Calculated properties

VHf$_{3}$S$_{4}$Te$_{4}$ [P3m1] / mBEEF / calculated E$_{g}$ 0.00 eV